crystal  space group  method  ε1 at 633 nm  Im(ε) at 633 nm
Mg5AuIn2  Pbam  r2SCAN meta-GGA  -29  21
TiPdAgAl  F4̄3m, no. 216  r2SCAN meta-GGA  1.8  14
Hf3Ga3Al  Cmcm  r2SCAN meta-GGA  3.8  19
SrIn₃  Cmcm, no. 63  r2SCAN meta-GGA  -12  23
La₂AgO₄  I4/mmm, no. 139  r2SCAN meta-GGA  2.1  0.52
ordered Ba₀.₅Sr₀.₅CuAs  P3̄m1, no. 164  r2SCAN meta-GGA  14  13
ScZnAl  P6̄m2, no. 187  r2SCAN meta-GGA  -1.2  13
La₃Au₄Ga₇  C2/m, no. 12  r2SCAN meta-GGA  -9.9  20